According to DFT (r2SCAN), Cd2Rh2Lu in I4/mmm has an energy of formation of -0.5 eV per atom.